Q: What does r2SCAN, for the best-conducting or the mean polarisation give for La3PTe2 [#12]?
A: The energy of the lowest-lying plasmon mode for the most conducting or the mean polarization is 1.54 eV.

Q: What does PBEsol, for the best-conducting or the mean polarisation give for Nb3Cr3N [#227] (wavelength: 633, thickness: 10) (remark: above a zero of ε1 at 0.30 eV that is too damped to count)?
A: The energy of the lowest-lying plasmon mode for the most conducting or the mean polarization is 19.35 eV.

Task: estimate the r2SCAN, for the best-conducting or the mean polarisation result for HfCu6Al6 [#71].
Answer: energy of the lowest-lying plasmon mode for the most conducting or the mean polarization 17.19 eV

Task: estimate the r2SCAN, for the best-conducting or the mean polarisation result for L21 Co2VAl (remark: above a zero of ε1 at 0.41 eV that is too damped to count).
Answer: energy of the lowest-lying plasmon mode for the most conducting or the mean polarization 17.49 eV